r2SCAN+rVV10 gives the band of the O-H stretch of OH bonded to Si (2 modes per cell) on amorphous SiO<sub>2</sub> with 4.1 OH/nm² (A<sub>cell</sub> = 1.5 nm²) (remark: such values missed their lab check in r2SCAN+rVV10; one small patch, and a learned potential made the glass) a harmonic wavenumber (intensity-weighted mean) of 3846 cm-1, an anharmonic wavenumber (Morse estimate) of 3660 cm-1 and a harmonic wavenumber with D in place of H of 2801 cm-1.
PBEsol at r2SCAN's lattice predicts that H in an interstitial position adjacent to N on the O site in α-alumina (R-3c) (charge 0, C1 symmetry, local vibrational mode: the 2nd highest of 3, a bend or wag of H across its bond to N) has a harmonic wavenumber of 1241 cm-1.
r2SCAN+rVV10 predicts that a gain peak (mostly the Si-H stretch of SiH bonded to three Si) in the infrared difference spectrum (after less before, reacting groups only, field normal to the surface, 20 cm-1 line width) of the step H* + H* → H2(g) (with one atom from each of two neighbouring top atoms that aren't dimerised (SiH-H and SiH-H); each site atom also has an outer H) on H-passivated Si(001)-2×1 (A<sub>cell</sub> = 2.4 nm²) (remark: the product may have lower forms) has a harmonic wavenumber of 2155 cm-1.
RPBE at r2SCAN's lattice predicts that H in an interstitial position adjacent to C on the O site in baddeleyite-type hafnium oxide (charge +1, at a 3-fold site of O, C1 symmetry, local vibrational mode: the highest of 3, mainly a stretch of C-H) has a harmonic wavenumber of 3110 cm-1.
RPBE at r2SCAN's lattice gives C on Si's site next to interstitial H in 4H-SiC (P63mc) (4H polytype, charge +1, Cs symmetry, local vibrational mode: the 3rd highest of 6) (remark: may lie within the host's longitudinal optical band) a harmonic wavenumber (96-site cell, one k-point) of 997 cm-1.
rev-vdW-DF2 gives the band of the antisymmetric N-H stretch of hydrogen-bonded NH2 bonded to Si (one mode per cell) at the reacting site after the step N-H* + MoF6 → N-MoF5* + HF on β-Si<sub>3</sub>N<sub>4</sub>(0001) surface terminated with 6.0 NH<sub>2</sub> and 6.0 NH per nm² (A<sub>cell</sub> = 1.5 nm²) (remark: such values missed their lab check in r2SCAN+rVV10; the product may have lower forms) a harmonic wavenumber of 3469 cm-1.
r²SCAN gives H in an interstitial position adjacent to a Si-site vacancy in zinc blende SiGe (an ordered alloy, charge 0, Cs symmetry, local vibrational mode: the 2nd highest of 3, a bend or wag of H across its bond to Ge) (remark: a nearby empty level may soften the modes too much) a harmonic wavenumber of 573 cm-1 and a harmonic wavenumber (64-site cell, one k-point) of 583 cm-1.
GGA-PBEsol predicts that the band of the Si-H stretch of SiH3 bonded to Si (2 modes per cell) at the reacting site after the step Si2H6(g) → Si2H5* + H* (at two bonded surface atoms (bare Ge and bare Ge)) on (110)-oriented germanium with hydrogen surface termination outside the reaction site (A<sub>cell</sub> = 1.4 nm²) (remark: the product may have lower forms) has a harmonic wavenumber (intensity-weighted mean) of 2126 cm-1.
PBEsol at r2SCAN's lattice gives C on the O site adjacent to Be on the Ga site in monoclinic gallium oxide (charge +3, at a 6-fold site of Ga and a 4-fold site of O, C1 but nearly Cs symmetry, local vibrational mode: the 2nd highest of 3) (remark: its lab check passed, but had no case like this) a harmonic wavenumber of 1244 cm-1.